| formula | case | functional | remark | log10 of the site-normalised net rate (s⁻¹) at 150 °C, parallel reactions not considered | log10 of the site-normalised net rate (s⁻¹) at 250 °C, parallel reactions not considered | log10 of the site-normalised net rate (s⁻¹) at 350 °C, parallel reactions not considered |
|---|---|---|---|---|---|---|
| amorphous SiO2 with 4.1 OH per nm² | reaction O-H* + GaMe3 → O-GaMe2* + CH4 (GaMe3 = trimethylgallium) at a full inhibitor layer of (dimethylamino)trimethylsilane (bound by SiMe3(NMe2) + H* → SiC3H9* + C2H7N; 2.8 per nm²), less one molecule per cell,, 1.45 nm² cell, gas at 10 Pa | transition-state theory on rev-vdW-DF2//r²SCAN+rVV10 | not checked against measurements; one patch of a glass that a learned potential made; the slab has a lower form; with estimated vibrations | -6.6 | -5.7 | -5.1 |
| clean W(110) | reaction AlEt3 → AlEt2* + Et* (AlEt3 = triethylaluminium) at a full inhibitor layer of aniline (bound by aniline → C6H6N* + ½ H2; 2.7 per nm²), 1.48 nm² cell, gas at 10 Pa | transition-state theory on rev-vdW-DF2//r²SCAN+rVV10 | not checked against measurements; an unconfirmed saddle; the product can fall back, so it assumes a further step that takes 1 s; with estimated vibrations | -21.6 | -20.5 | -19.7 |